DFT results

Sn5O6 (space group P21/c), +1.2% uniaxial strain along [001]
functional: rev-vdW-DF2
atomic volume: 18 Å3/atom

W4Ti (space group R-3m)
functional: PET-OMAD-S (machine-learned potential)
bulk modulus B0: 250 GPa

galena (lead sulfide), +2% uniaxial strain along [110]
functional: DFT (PBEsol)
mass per unit volume: 7.677 g/cc
mean NN distance: 2.948 Å
shortest center-to-vertex distance in the Pb coordination polyhedron: 2.948 Å
largest Pb–ligand distance in the first coordination shell: 2.963 Å
strain averaged over the two transverse directions: -0.632 %
experiment: unstrained PbS (cubic, Fm-3m): density 7500 kg/m³ (299 K)

Nb3TaN4 (space group P3m1), at 3 GPa
functional: r2SCAN meta-GGA
calculated energy gap: 0.0 eV